Compound; Symmetry; System; Method; Remark; Result; measured
monoclinic W2Nb2Se7Te; Pm; -; PBE; -; density of states within about 0.4 eV of the Fermi level 0.456 states/eV per atom; -
monoclinic V2TaTiC4; P2/c; biaxially strained by +1.5% in the (100) plane; GFN1-xTB (tight binding); doubtful: it relaxed to a cell whose proportions differ from the given one's by over 8%; "energy relative to the unstrained cell 7.637 meV/atom; mean in-plane stress, positive in tension 9.110 GPa"; -
zinc-blende GaN; F-43m; +3% [111] uniaxial strain, lateral dimensions fixed; PBEsol; -; calculated band gap 1.23 eV; unstrained GaN (zincblende, F-43m): band gap = 3.3 eV (0 K, direct)
ScAu2; I4/mmm; on the lattice of ScCu2; PBE; -; calculated band gap 0.00 eV; -
WNbSe3Te; P3m1; +3% biaxial strain in the (0001) plane; rev-vdW-DF2; -; "lattice constant a 3.539 Å; lattice constant c 12.94 Å; density 7.588 g/cm³; mean distance to the nearest neighbour 2.632 Å; shortest distance from W to its first shell of neighbours 2.580 Å; longest distance from W to its first shell of neighbours 2.751 Å"; -
LuLaTa2O8; P2; -; PBE; -; mean electron effective mass 2.19 electron masses; -
tetragonal HfTiSnSiO8; I-4m2; under an applied pressure of 16 GPa; r2SCAN; -; mean electron effective mass 2.23 electron masses; -
tetragonal Fe2Si3; P-4c2; -; PET-OMAD-S (machine-learned potential); -; volume 11.7 Å³ per atom; -
chalcopyrite LiGaTe2; -; -; PBEsol; -; elastic Debye temperature 176.7 K; -
orthorhombic GeV3C3Sn; Pmm2; -; r2SCAN; -; density of states within about 0.2 eV of the Fermi level 0.504 states/eV per atom; -
cubic ScSi3; Pm-3m; -; PBE; doubtful; "density of states within about 0.2 eV of the Fermi level 0.449 states/eV per atom; mean Fermi velocity 6.982 10⁵ m/s"; -
tetragonal CaSrTi2O6; P4/mmm; -; PBE; -; formation energy -3.13 eV per atom; -
Mn2SeTe; P3m1; -; PBEsol; "not the ground state; doubtful"; "density of states within about 0.2 eV of the Fermi level 0.222 states/eV per atom; spin polarisation near the Fermi level -40.52 %"; -
CoSe; -; two-dimensional (2D) nanosheet; LDA; -; work function 4.43 eV; -
SnZnTe2; -; two-dimensional (2D) nanosheet; PBEsol; doubtful; electron affinity 4.69 eV; -
Y2Sc5N7; R-3m; -; r2SCAN; -; volume 12.4 Å³ per atom; -
orthorhombic SnGeTe2; Pmn21; -; LDA; doubtful; density of states within about 0.2 eV of the Fermi level 0.040 states/eV per atom; -
trigonal In2AlPAs2; P3m1; -; MACE-MPA-0 (machine-learned potential); -; formation energy -0.30 eV per atom; -
monoclinic Hg5ZnS5Se; P2; -; PBEsol; -; calculated band gap 0.00 eV; -
hexagonal BP; P63/mmc; -; GFN1-xTB (tight binding); doubtful: it relaxed to a cell whose proportions differ from the given one's by over 8%; "density of states within about 0.2 eV of the Fermi level 0.455 states/eV per atom; mean Fermi velocity 8.796 10⁵ m/s; energy relative to the wurtzite structure 1063 meV/atom"; -
tetragonal Sr2HfTiO6; I4/m; lattice fixed to that of Sr2HfZrO6; LDA+U; doubtful; hole mass (harmonic mean over directions) 1.750 m_e; -
tetragonal LaInN2; P4/mmm; -; LDA; -; "density of states within about 0.2 eV of the Fermi level 0.360 states/eV per atom; mean Fermi velocity 3.046 10⁵ m/s"; -
monoclinic Ge2SiC3; Cm; -; PBEsol; -; calculated band gap 0.00 eV; -
monoclinic Ti3SiSe8; C2/m; biaxially strained by -2.4% in the (100) plane; r2SCAN+rVV10; -; density of states within about 0.4 eV of the Fermi level 0.264 states/eV per atom; -